## AgAu3Sn2Ti2Te8 (C2)
DFT-HSE06 results
remark: doubtful: it includes the strain energy of another functional's geometry
ΔE_mix vs. Fmm2 Ag2SnTiTe4 and Fmm2 Au2SnTiTe4: 0.148 meV/atom